Computed values

PET-MAD, on structures that it relaxed and DFT didn't gives monoclinic C4 Ca3 Rh1(001) surface (C2/m, No. 12) (remark: on (001), O next to Ca, H to C and Ca) an energy barrier for H2O(ads) dissociation from a machine learning force field (MLFF), with structures optimised by the same model of 0.10 eV and a MLIP transition-state energy for H2O dissociation on MLIP-relaxed structures of -1.06 eV.